GGA-PBEsol run on HfTiN2 (P4/mmm) finished: D(E) averaged from about 0.2 eV below to about 0.2 eV above EF = 0.374 states/eV per atom, mean Fermi velocity ⟨vF⟩ = 7.966 10⁵ m/s
GGA-PBE run on Ti₂NCl (10-10) (P-3m1), thickness t = 7.9 Å finished: D(E) averaged from about 0.2 eV below to about 0.2 eV above EF = 0.576 states/eV per atom
vdW-DF-C09 run on BaTl₂ (10-10) (P6₃/mmc), thickness t = 9.1 Å finished: D(E) averaged from about 0.2 eV below to about 0.2 eV above EF = 1.043 states/eV per atom
GGA-PBEsol run on ordered NiGe₀.₅Si₀.₅ (Pmn2₁) finished: D(E) averaged from about 0.2 eV below to about 0.2 eV above EF = 0.257 states/eV per atom, G_VRH = 78.25 GPa, Young's modulus (Voigt–Reuss–Hill average) = 203.3 GPa
GGA-PBEsol run on ZrTi₅N₆ (1 0 0) (C2/m), thickness t = 6.4 Å finished: D(E) averaged from about 0.2 eV below to about 0.2 eV above EF = 0.368 states/eV per atom
GGA-PBE run on CoAuAl₃ (11-20) (P3m1), thickness t = 6.1 Å finished: D(E) averaged from about 0.2 eV below to about 0.2 eV above EF = 0.450 states/eV per atom
r2SCAN meta-GGA run on PdNi, (110) film, about 9 Å thick ({100} on the underlying cubic axes), with Pt for the outermost Pd finished: D(E) averaged from about 0.2 eV below to about 0.2 eV above EF = 1.135 states/eV per atom, spin polarization near the Fermi level = -75.52 %, largest local spin magnetic moment μ_spin = 1.056 μB
DFT-LDA run on MnNiP (0 1 0) (Pnma), thickness t = 5.2 Å finished: D(E) averaged from about 0.2 eV below to about 0.2 eV above EF = 0.911 states/eV per atom, spin polarization near the Fermi level = -36.28 %, largest local spin magnetic moment μ_spin = 2.330 μB
GGA-PBEsol run on CoAgCu (11-20) (P3m1), thickness t = 4.0 Å (remark: not the ground state) finished: D(E) averaged from about 0.2 eV below to about 0.2 eV above EF = 0.871 states/eV per atom, spin polarization near the Fermi level = -61.85 %, largest local spin magnetic moment μ_spin = 1.858 μB
GGA-PBEsol run on MoAlB MAB phase finished: D(E) averaged from about 0.2 eV below to about 0.2 eV above EF = 0.232 states/eV per atom
DFT-LDA run on ReCoB, (100) thin film, ~8 Å thick, outermost Co replaced by Pd finished: D(E) averaged from about 0.2 eV below to about 0.2 eV above EF = 0.671 states/eV per atom
r2SCAN meta-GGA run on NiTe (R-3m), 2D form, 2-layer-thick film finished: D(E) averaged from about 0.2 eV below to about 0.2 eV above EF = 0.699 states/eV per atom
r2SCAN meta-GGA run on Heusler NbRu₂Al (1 1 0), thickness t = 8.7 Å finished: D(E) averaged from about 0.2 eV below to about 0.2 eV above EF = 0.522 states/eV per atom
RPBE run on β-Co (0 0 1), thickness t = 8.7 Å finished: D(E) averaged from about 0.2 eV below to about 0.2 eV above EF = 1.127 states/eV per atom, spin polarization near the Fermi level = -74.75 %, largest local spin magnetic moment μ_spin = 1.841 μB
r2SCAN meta-GGA run on CoCuSn2 (P-3m1) finished: D(E) averaged from about 0.2 eV below to about 0.2 eV above EF = 0.578 states/eV per atom, mean Fermi velocity ⟨vF⟩ = 5.956 10⁵ m/s
GGA-PBE run on fcc Au (1 1 1), thickness t = 16.5 Å finished: D(E) averaged from about 0.2 eV below to about 0.2 eV above EF = 0.298 states/eV per atom
GGA-PBEsol run on Cr₂AlAs (1 0 0) (P2₁), thickness t = 4.7 Å (remark: doubtful) finished: D(E) averaged from about 0.2 eV below to about 0.2 eV above EF = 0.623 states/eV per atom, largest local spin magnetic moment μ_spin = 0.000 μB
AM05 run on MgIn₅ (10-10) (P-62m), thickness t = 20.2 Å (remark: doubtful: the k-mesh, or the interpolation on it, may be too coarse) finished: D(E) averaged from about 0.2 eV below to about 0.2 eV above EF = 0.438 states/eV per atom
GGA-PBEsol run on HfWO₄ (0 1 0) (Cmmm), thickness t = 10.4 Å finished: D(E) averaged from about 0.2 eV below to about 0.2 eV above EF = 0.662 states/eV per atom
GGA-PBEsol run on Mn3Ge (P63/mmc), (0001) surface, 6.2 Å film (remark: doubtful) finished: D(E) averaged from about 0.2 eV below to about 0.2 eV above EF = 0.882 states/eV per atom, spin polarization near the Fermi level = -34.76 %, largest local spin magnetic moment μ_spin = 2.135 μB
BLYP run on Pd (0 0 1) (Fm-3m), thickness t = 7.8 Å finished: D(E) averaged from about 0.2 eV below to about 0.2 eV above EF = 2.066 states/eV per atom
GGA-PBE run on NbPt₂ (Immm) finished: D(E) averaged from about 0.2 eV below to about 0.2 eV above EF = 0.561 states/eV per atom, mean Fermi velocity ⟨vF⟩ = 6.035 10⁵ m/s
WC run on MgIn (P4/mmm) finished: D(E) averaged from about 0.2 eV below to about 0.2 eV above EF = 0.394 states/eV per atom, mean Fermi velocity ⟨vF⟩ = 12.91 10⁵ m/s
PBE+D3(BJ) run on Ti₂S₂Se (P-3m1), 2D form, number of layers: 1 (remark: doubtful) finished: D(E) averaged from about 0.2 eV below to about 0.2 eV above EF = 0.686 states/eV per atom